Within r²SCAN on r²SCAN+rVV10 geometries, a surface Mo atom (bonded to H and 10 Mo, and to O of the adsorbate; 0.1 Å above the adsorbate-free surface's top heavy atom) beside reacted H2O (split into OH (on Mo) and H (on Mo)) on clean Mo(110) (0.89 nm⁻² coverage) (remark: other products may be lower) is found to have a ground-state partial charge on Mo from Bader analysis of 0.32 e and a Bader charge on core-ionised Mo, counting the hole's positive charge of -0.11 e.